Calculated properties

Crystal & System & Functional & Remark & Result \\
\hline
Ga vacancy decorated with H near the interface of an Al$_{2}$SiO$_{5}$ overlayer on GaN(0001) & interface 1 (Al$_{2}$SiO$_{5}$ on Ga-polar GaN(0001)), 3.5 Å into the GaN & HISS & one site in one model; the defect moves or rebonds away from this site; includes a wider rearrangement of the stack; not checked against measurements & binding energy of H relative to a free H atom (positive if bound), charge state +2 before and after binding 3.98 eV; energy released on binding a free H atom with the Fermi level in the middle of the GaN band gap 4.22 eV \\
V_O + H near the interface of amorphous Al$_{2}$O$_{3}$ on beta-Ga$_{2}$O$_{3}$($\bar{2}$01) & β-Ga$_{2}$O$_{3}$, d = 6.0 Å from interface 1 & r2SCAN & one site in one model; the passivant doesn't stay bonded at the defect; its depth differs with its charge; not checked against measurements & binding energy (positive if bound) relative to a free H atom (Fermi level at the VBM of β-Ga2O3) 4.11 eV; binding energy (positive if bound) relative to a free H atom (Fermi level at mid-gap of β-Ga2O3) 2.60 eV \\